oxygen-vacancy–hydrogen complex near the interface of an amorphous SiO2 film on amorphous InGaZnO4 (5.6 Å into the amorphous SiO2 from interface 2) was studied in HSE06 (remark: one site in one model; shallow levels aren't counted; the passivant doesn't stay bonded at the defect), where its stable charge with the Fermi level at the VBM of amorphous InGaZnO4 equals 3 e and its stable charge with the Fermi level at the CBM of amorphous InGaZnO4 equals 1 e.